DFT results

Calculations on sulfur replacing tellurium (STe) in Sc5SbTe4 in I4/m, tetragonal (1 in 12) with r2SCAN yield a DOS near E_F (about ±0.4 eV) of 0.618 states/eV per atom.
With r2SCAN+D3(BJ)-ATM+SOC, we obtain for Ti4Zr3As4 in Immm, orthorhombic a ΔH_f of -1.05 eV/atom.